TiNi4Ge in C2/m by r²SCAN => DOS at the Fermi level 0.56 per eV per atom